La3NTeSe (space group P21/m), (110) surface, 3.8 Å film by r2SCAN => ⟨dNN⟩ 2.619 Å, height difference between the highest and lowest nuclei in the film 2.810 Å, smallest interatomic separation 2.148 Å
(001)-oriented W2RuSe4 surface (space group P-1, triclinic), 13.4 Å film by HSE06 => ⟨dNN⟩ 2.485 Å, height difference between the highest and lowest nuclei in the film 12.02 Å, smallest interatomic separation 2.445 Å
CaMgPt2Al, (100)-oriented slab, about 10 Å thick, with In for the outermost Al by PBEsol => ⟨dNN⟩ 2.635 Å, separation of the outermost nuclei along the surface normal 8.658 Å, dNN between a substituted site and the rest of the film 2.638 Å
RhNbSe2Te2 (space group Pm, monoclinic), 2D sheet, 2 layers by r2SCAN+D3(BJ) => ⟨dNN⟩ 2.577 Å, separation of the outermost nuclei along the surface normal 10.15 Å, average spacing between adjacent layers 6.499 Å
Nb5Pd2 (space group I4/mmm), (100) surface, 6.6 Å film by r2SCAN => ⟨dNN⟩ 2.698 Å, height difference between the highest and lowest nuclei in the film 5.176 Å, smallest interatomic separation 2.637 Å
(010)-oriented LaO2 surface (space group C2/m, monoclinic), 4.1 Å film by HSE06 => ⟨dNN⟩ 1.956 Å, height difference between the highest and lowest nuclei in the film 1.993 Å, smallest interatomic separation 1.460 Å
TaAs2 (tantalum diarsenide) (space group I4/mmm, tetragonal), (101) slab, 9.5 Å film by r2SCAN => ⟨dNN⟩ 2.661 Å, height difference between the highest and lowest nuclei in the film 8.696 Å, smallest interatomic separation 2.637 Å
La3ZnAl3Si2 (space group P-62m), (10-10) surface, 12.5 Å film by r2SCAN => ⟨dNN⟩ 2.785 Å, height difference between the highest and lowest nuclei in the film 11.44 Å, smallest interatomic separation 2.569 Å
(100)-oriented Cu8Si surface (space group I4/mmm, tetragonal), 11.3 Å film by r2SCAN => ⟨dNN⟩ 2.454 Å, height difference between the highest and lowest nuclei in the film 9.842 Å, smallest interatomic separation 2.420 Å
(110)-oriented NaTl2AlF6 surface (space group Fm-3m, cubic), 8.8 Å film by HSE06 => ⟨dNN⟩ 2.050 Å, height difference between the highest and lowest nuclei in the film 8.313 Å, smallest interatomic separation 1.789 Å
GdCrO4 (space group I41/amd), (110) surface, 7.6 Å film by PBEsol => ⟨dNN⟩ 1.789 Å, height difference between the highest and lowest nuclei in the film 7.006 Å, smallest interatomic separation 1.656 Å
Hf3Pt2PdZnIn2, (010) film, about 13 Å thick ({10-10} on the underlying hexagonal axes), with Al for the outermost In by PBEsol => ⟨dNN⟩ 2.646 Å, separation of the outermost nuclei along the surface normal 10.91 Å, dNN between a substituted site and the rest of the film 2.584 Å
RhAu4 (space group I4/m), (100) surface, 9.5 Å film by r2SCAN => ⟨dNN⟩ 2.780 Å, height difference between the highest and lowest nuclei in the film 8.694 Å, smallest interatomic separation 2.750 Å
(100)-oriented Cd2HgS2Te surface (space group I-4m2, tetragonal), 8.6 Å film by HSE06 => ⟨dNN⟩ 2.553 Å, height difference between the highest and lowest nuclei in the film 7.090 Å, smallest interatomic separation 2.485 Å
(100)-oriented NaBeP surface (space group P4/nmm, tetragonal), 5.6 Å film by HSE06 => ⟨dNN⟩ 2.398 Å, height difference between the highest and lowest nuclei in the film 4.144 Å, smallest interatomic separation 2.108 Å
Hf3Ti2TaN6 (space group C2/m), (010) surface, 9.3 Å film by r2SCAN => ⟨dNN⟩ 2.110 Å, height difference between the highest and lowest nuclei in the film 7.706 Å, smallest interatomic separation 2.024 Å
(100)-oriented Ru3Al2B2 surface (space group Cmmm, orthorhombic), 6.0 Å film by r2SCAN => ⟨dNN⟩ 2.176 Å, height difference between the highest and lowest nuclei in the film 4.833 Å, smallest interatomic separation 1.773 Å
(001)-oriented TiGa surface (space group I4_1/amd, tetragonal), 9.6 Å film by r2SCAN => ⟨dNN⟩ 2.603 Å, height difference between the highest and lowest nuclei in the film 7.068 Å, smallest interatomic separation 2.583 Å
CaWO4 (calcium tungsten oxide) (space group P2/c, monoclinic), (010) slab, 17.3 Å film by HSE06 => ⟨dNN⟩ 1.888 Å, height difference between the highest and lowest nuclei in the film 16.09 Å, smallest interatomic separation 1.753 Å
UBC (uranium borocarbide) (space group Cmcm, orthorhombic), (100) slab, 9.0 Å film by r2SCAN => ⟨dNN⟩ 1.817 Å, height difference between the highest and lowest nuclei in the film 6.980 Å, smallest interatomic separation 1.577 Å
FeCo3Pd2 (space group P-3m1), (10-10) surface, 9.0 Å film by r2SCAN => ⟨dNN⟩ 2.432 Å, height difference between the highest and lowest nuclei in the film 8.677 Å, smallest interatomic separation 2.336 Å
InGaF6 (space group R-3), (11-20) surface, 5.2 Å film by r2SCAN => ⟨dNN⟩ 1.857 Å, height difference between the highest and lowest nuclei in the film 5.324 Å, smallest interatomic separation 1.733 Å
SnHg3Se4 (space group I-42m), (100) surface, 15.7 Å film by r2SCAN => ⟨dNN⟩ 2.589 Å, height difference between the highest and lowest nuclei in the film 15.04 Å, smallest interatomic separation 2.461 Å
(11-20)-oriented CoAg2Cu surface (space group R3m, rhombohedral), 6.8 Å film by r2SCAN => ⟨dNN⟩ 2.516 Å, height difference between the highest and lowest nuclei in the film 5.764 Å, smallest interatomic separation 2.249 Å
(11-20)-oriented Zr2PtPdGa2 surface (space group P-6m2, hexagonal), 8.9 Å film by r2SCAN => ⟨dNN⟩ 2.651 Å, height difference between the highest and lowest nuclei in the film 7.173 Å, smallest interatomic separation 2.514 Å
(010)-oriented Ba4GeBr4 surface (space group C2/m, monoclinic), 9.5 Å film by HSE06 => ⟨dNN⟩ 3.163 Å, height difference between the highest and lowest nuclei in the film 7.330 Å, smallest interatomic separation 3.061 Å
(110)-oriented SrMg2Au surface (space group Cmcm, orthorhombic), 12.3 Å film by r2SCAN => ⟨dNN⟩ 2.861 Å, height difference between the highest and lowest nuclei in the film 10.82 Å, smallest interatomic separation 2.708 Å
Ni5GeAs2 (space group Immm), (001) surface, 16.8 Å film by r2SCAN => ⟨dNN⟩ 2.360 Å, height difference between the highest and lowest nuclei in the film 15.82 Å, smallest interatomic separation 2.319 Å
Ba2Rh (space group P42/mnm), (110) surface, 10.1 Å film by r2SCAN => ⟨dNN⟩ 2.897 Å, height difference between the highest and lowest nuclei in the film 9.242 Å, smallest interatomic separation 2.711 Å
(10-10)-oriented Zr6VGa2 surface (space group P-62m, hexagonal), 6.5 Å film by PBEsol => ⟨dNN⟩ 2.756 Å, height difference between the highest and lowest nuclei in the film 4.757 Å, smallest interatomic separation 2.663 Å
(100)-oriented YFe2BSi surface (space group I4mm, tetragonal), 7.4 Å film by r2SCAN => ⟨dNN⟩ 2.257 Å, height difference between the highest and lowest nuclei in the film 5.783 Å, smallest interatomic separation 2.099 Å
YSeO3F (space group P21/m), (010) surface, 14.0 Å film by HSE06 => ⟨dNN⟩ 1.861 Å, height difference between the highest and lowest nuclei in the film 12.81 Å, smallest interatomic separation 1.660 Å